DFT results

Compound, Case, Method, Remark, "qB(reacting Al, TS) from Bader charge analysis [e]", "qB(reacting H, TS) from Bader charge analysis [e]"
a-Al₂O₃ slab with 7.2 surface OH per nm², "reaction C4H12NOSi* + H* → C4H13NOSi at a full inhibitor layer of bis(dimethylamino)dimethylsilane (bound by SiMe2(NMe2)2 + H* → SiC4H12N* + C2H7N; 1.8 per nm²), 1.11 nm² cell", r²SCAN+rVV10, one patch of a glass that a learned potential made; the slab has a lower form, 2.59, 0.64